Within DFT (LDA), α-cristobalite-like carbon dioxide (under biaxial strain of -3.6% in the (001) plane) is found to have an electron effective mass of 0.84 m_0. Within PBEsol+U, Al2YScO6 [I-42m] is found to have an electron effective mass of 1.02 m_0. Within DFT (r2SCAN), Sb2Hf2O7 [Fd-3m] is found to have an electron effective mass of 0.49 m_0. Within PBE+D3, Ge3Si3N8 [Pm] (-1% biaxial strain in the (010) plane) is found to have an electron effective mass of 0.45 m_0. Ruddlesden–Popper Nb2SrLi2O7 [I4/mmm] (under biaxial strain of -2% in the (001) plane) was studied in DFT-PBE, where its electron effective mass equals 0.42 m_0. Within DFT-PBE, ZnHgSSe [P3m1] (at 1.5 GPa) (remark: doubtful: the gap is so narrow that the bands may be inverted) is found to have an electron effective mass of 0.04 m_0. PbMgSSe [R3m] was studied in DFT-PBEsol, where its electron effective mass equals 0.27 m_0. AlSr3As3 [Cmce] (-1.5% axial strain in the [100] direction) was studied in DFT (r2SCAN), where its electron effective mass equals 0.53 m_0. Within DFT (LDA), Zn2SSe [Cm] is found to have an electron effective mass of 0.13 m_0. Al3GaZn2O8 [Cm] (-1% axial strain in the [001] direction) was studied in vdW-DF-C09, where its electron effective mass equals 0.29 m_0. TiAlSnLaO6 [F-43m] (-1.2% axial strain in the [001] direction) was studied in DFT-PBE, where its electron effective mass equals 1.13 m_0. Na6AsPO8 [P23] (pressurized to 5 GPa) was studied in DFT-PBE (remark: doubtful: the cell isn't fully relaxed), where its electron effective mass equals 0.47 m_0.